r²SCAN run on alpha-quartz GeO2 (P3121), +3% biaxial strain in the (0001) plane finished: out-of-plane strain normal to (0001) = -1.377 %
r²SCAN run on lanthanum gallium aluminum germanide La2GaAl2Ge (P-6m2), +1% isotropic strain within the (0001) plane finished: out-of-plane strain normal to (0001) = -0.732 %
r²SCAN+D3(BJ) run on HfPt4Se9Te (P3m1), +2.4% isotropic strain within the (0001) plane finished: out-of-plane strain normal to (0001) = -3.797 %
r²SCAN run on NaGeCl3 (R3c), +0.75% biaxial strain in the (0001) plane finished: out-of-plane strain normal to (0001) = -0.668 %
r²SCAN run on HgCd4SeTe4 (R3m), +1.5% biaxial strain in the (0001) plane finished: out-of-plane strain normal to (0001) = -1.216 %
r²SCAN run on ordered Mg0.8Zn0.2S0.6Se0.4 (R3m), +1% isotropic strain within the (0001) plane finished: out-of-plane strain normal to (0001) = -0.719 %
r²SCAN run on ordered CsLaS0.5Se1.5 (P3m1), +1.5% isotropic strain within the (0001) plane finished: out-of-plane strain normal to (0001) = -1.032 %
r²SCAN run on chromium molybdenum vanadium nitride Cr2MoVN4 (P3m1), +0.8% isotropic strain within the (0001) plane finished: out-of-plane strain normal to (0001) = -0.366 %
r²SCAN run on ordered Si0.5Ge0.5 (P3m1), +4.5% isotropic strain within the (0001) plane finished: out-of-plane strain normal to (0001) = -1.217 %
HSE run on Ba2La4SO7 (R3m), +1.5% biaxial strain in the (0001) plane finished: out-of-plane strain normal to (0001) = -1.079 %
r²SCAN run on SrPtTeO6 (P312), -1.5% isotropic strain within the (0001) plane finished: out-of-plane strain normal to (0001) = 1.662 %
r²SCAN run on ordered AlP0.5Sb0.5 (P3m1), +3% isotropic strain within the (0001) plane finished: out-of-plane strain normal to (0001) = -1.202 %
r²SCAN run on ordered KBa0.5Sr0.5I3 (R3), -1% isotropic strain within the (0001) plane finished: out-of-plane strain normal to (0001) = 1.395 %
r²SCAN run on ordered In0.8Al0.2As0.6Sb0.4 (R3m), -0.75% isotropic strain within the (0001) plane finished: out-of-plane strain normal to (0001) = 0.429 %
r²SCAN run on ordered Sn0.25Si0.75 (R3m), -1.6% isotropic strain within the (0001) plane finished: out-of-plane strain normal to (0001) = 0.678 %
r²SCAN run on In3Ga2As4Sb (R3m), -1% biaxial strain in the (0001) plane finished: out-of-plane strain normal to (0001) = 0.537 %
r²SCAN run on intermetallic Ru2Ni (P-3m1), +0.8% isotropic strain within the (0001) plane finished: out-of-plane strain normal to (0001) = -0.414 %
r²SCAN run on GaBAs2 (P3m1), -1.2% isotropic strain within the (0001) plane finished: out-of-plane strain normal to (0001) = 0.300 %
r²SCAN run on BaCdOSe (P63mc), +0.75% biaxial strain in the (0001) plane finished: out-of-plane strain normal to (0001) = -0.843 %
r²SCAN run on Al4P3As (R3m), -1.5% biaxial strain in the (0001) plane finished: out-of-plane strain normal to (0001) = 0.769 %
r²SCAN run on ordered Mg0.2Cd0.2Zn0.6S (R3m), -1% isotropic strain within the (0001) plane finished: out-of-plane strain normal to (0001) = 0.681 %
r²SCAN+D3(BJ) run on ordered In0.25Ga0.75Se0.875S0.125 (P3m1), +0.5% isotropic strain within the (0001) plane finished: out-of-plane strain normal to (0001) = -0.296 %
r²SCAN+D3(BJ) run on Sn3S5Se (P31m), +1.5% isotropic strain within the (0001) plane finished: out-of-plane strain normal to (0001) = -1.244 %
r²SCAN run on NaAgLiSb (P63mc), -0.5% biaxial strain in the (0001) plane finished: out-of-plane strain normal to (0001) = 0.146 %
r²SCAN run on ordered Hg0.2Cd0.8S0.2Te0.8 (R3m), +1.6% isotropic strain within the (0001) plane finished: out-of-plane strain normal to (0001) = -1.285 %
r²SCAN run on TaNbCo3Cu (R3m), +3% biaxial strain in the (0001) plane finished: out-of-plane strain normal to (0001) = -2.129 %
HSE run on ZnInAsSe (R3m), -0.5% biaxial strain in the (0001) plane finished: out-of-plane strain normal to (0001) = 0.289 %
r²SCAN+rVV10 run on GeSc2STe3 (R3m), -1% isotropic strain within the (0001) plane finished: out-of-plane strain normal to (0001) = 0.554 %
r²SCAN run on intermetallic Pt6SnPb5 (R32), -0.75% isotropic strain within the (0001) plane finished: out-of-plane strain normal to (0001) = 0.471 %
r²SCAN run on HP-Bi2O3 (P31c), -0.8% biaxial strain in the (0001) plane finished: out-of-plane strain normal to (0001) = 0.139 %
r²SCAN run on AlB3P2As2 (P3m1), +1% isotropic strain within the (0001) plane finished: out-of-plane strain normal to (0001) = -0.228 %
HSE run on ordered Si0.5Sn0.5 (P6_3mc), +1% isotropic strain within the (0001) plane finished: out-of-plane strain normal to (0001) = -0.398 %